the La-Sc-Zr-Pt compound LaScZrPt2 in F222 was studied in r²SCAN, where its bulk modulus equals 110 GPa.

the Mo-Mn-V-Co compound Mo2MnV2Co in C2/m was studied in GGA-PBEsol, where its bulk modulus equals 262 GPa.